At the optB88-vdW//rev-vdW-DF2 level, the reaction Ta(NH)Cl* → Ta(NH)* + Cl* on N-terminated ε-TaN(10-11) (remark: the same calculation in rev-vdW-DF2 missed its lab check) shows a forward activation barrier from the adsorbed reactant of 0.60 eV.
At the RPBE//rev-vdW-DF2 level, cyclo[C(CH2CH3)CH2CH2CH2CH2]* + * → cyclo[C(CH2CH3)CH2CH2CH2CH]* + H* on NiSi(111) (Ni/Si-terminated) shows a forward activation barrier from the adsorbed reactant of 1.46 eV.
At the optB88-vdW//rev-vdW-DF2 level, the elementary step CCHCH(O)CC* + * → CCCHO* + CHC* on Ru(10-15) (remark: the same calculation in rev-vdW-DF2 missed its lab check) shows a forward activation barrier from the adsorbed reactant of 0.92 eV.
According to r2SCAN+rVV10//rev-vdW-DF2, the dissociation of adsorbed MoOBr4 into adsorbed MoBr4 and O on Mo(321) (remark: the same calculation in rev-vdW-DF2 missed its lab check; only an estimate, as no saddle converged; further bonds break past the saddle) has a forward activation barrier from the adsorbed reactant of 0.31 eV and a transition-state energy referenced to the vapour-phase reactant of -7.03 eV.